Simulation summary

## Pb3S2Te [P-3m1], P-3m1 order with 17% unlike pairs
HSE06 results
density ρ: 7.758 g/cc
average nearest-neighbor distance: 3.055 Å
unit-cell edge length a: 4.344 Å
c-axis length: 21.30 Å

## CsFe₂P₂ [I4/mmm]
PBEsol results
density ρ: 5.171 g/cc
average nearest-neighbor distance: 2.448 Å
unit-cell edge length a: 3.763 Å
c-axis length: 13.90 Å
average P-site bond length (4 nearest neighbors): 2.163 Å

## CaNbS3 [Pm-3m]
r²SCAN results
density ρ: 3.422 g/cc
average nearest-neighbor distance: 2.603 Å
unit-cell edge length a: 4.809 Å
average Ca-site bond length (12 nearest neighbors): 3.400 Å

## La₃S₄ [R-3m]
r2SCAN+rVV10 results
density ρ: 4.569 g/cc
average nearest-neighbor distance: 2.844 Å
unit-cell edge length a: 4.261 Å
c-axis length: 37.79 Å
avg. 1NN shell distance (S site): 2.937 Å
observed: La3S4 (I-43d): density 5.44 g/cm³ (x-ray)